Calculations on layered hexagonal phase of AlN containing magnesium at 8.33% and silicon at 8.33% of the cation sites, constrained to stay flat (-3% biaxial strain relative to the wurtzite phase's (0001) plane, one Al40Mg4Si4N48 SQS cell) with HSE06 on r²SCAN+rVV10 geometries (remark: not checked against measurements) yield a highest filled level relative to the wurtzite film's (aligned at the anions) of 1.03 eV and a lowest empty level relative to the wurtzite film's (aligned at the anions) of 0.47 eV.